Computed values

When ordered Rb0.5K0.5P3 (P4/nbm) is calculated with DFT (LDA) (remark: doubtful: it includes the strain energy of another functional's geometry), the total-energy difference E − E(ordered I422) is -2.838 meV/atom.
We ran LAK on SrCaB4C4 (P4/nbm) (remark: doubtful: it includes the strain energy of another functional's geometry) and found that its total-energy difference E − E(ordered I422) is -13.48 meV/atom.
When TlInAl2Po4 (P4/nbm) is calculated with DFT-PBEsol, the total-energy difference E − E(ordered I422) is 0.481 meV/atom.